unsupported 6-cation-layer HfO$_{2}$ (010) slab cleaved from the antipolar Pbca phase, O exchanged for NH on both surfaces at 2 per 50 Å² each, indexed to lattice parameters 10.0, 5.2 and 5.0 Å / one-shot HSE06 on r2SCAN+rVV10 orbitals and geometries (remark: this method missed its lab check; sensitive to the arrangement of H; the k-mesh can miss a band edge) / ionization energy from the bulk VBM averaged over both surfaces 8.71 eV
hydroxylated (101) face of α-cristobalite SiO$_{2}$ with 4.9 OH nm⁻² present as single silanols, band of the symmetric Mo-Cl stretch of Cl bonded to Mo (one mode per cell) at the reacting site before the step O-MoCl4* + BEt3 → O-MoEtCl3* + BEt2Cl (earlier: MoCl5 binds at O-H and loses Cl as HCl), 1.6 nm² supercell / rev-vdW-DF2 / average length of the stretching bonds 2.262 angstrom
monoclinic zirconia, Zr-site Ca, charge -1, spin 1/2, about C1 symmetry, nucleus: Zr with 7 O at 2.05 to 2.26 Å, 4.77 Å from the atom with the most spin / DD-PBE0 on HSE06 geometries (remark: this charge is never the stable one; the isotropic part lacks core polarization) / ⁹¹Zr anisotropic hyperfine coupling constant b (A∥ = a + 2b) -0.94 MHz
acac ligand detachment from Ru(acac)3* to give Ru(acac)2* + acac* on Ru(0001) with O preadsorbed at 5.0 × 10¹⁴ atoms/cm², 1.59 nm² cell, acac: acetylacetonate / r2SCAN+rVV10//rev-vdW-DF2 (remark: the same calculation in rev-vdW-DF2 missed its lab check on clean surfaces' barriers; the barrier may be far too high, as the path may not begin at the reactant's lowest pose; any barrier to entering the layer is left out; DFT didn't follow the whole path) / saddle-point energy with respect to the gaseous reactant -1.98 eV
Mo in Im-3m, Ir migration by the vacancy mechanism, on Mo's site, paired with a vacancy of Mo / DFT-r2SCAN (remark: not checked against measurements) / migration barrier in all three dimensions 1.30 eV / energy of the highest solute–vacancy exchange transition state above the lowest-energy solute–vacancy pair 1.17 eV / solute–vacancy binding enthalpy at 0 K (positive when the pair is bound) 0.61 eV